Computed values

Task: estimate the r2SCAN meta-GGA result for AlNaCs2F6 (space group Fm-3m).
Answer: shear elastic modulus 18.1 GPa and Young's modulus E 48 GPa

Q: What does r2SCAN meta-GGA give for Cs2TlFeF6 (space group Fm-3m)?
A: The heat of formation is -2.7 eV per atom.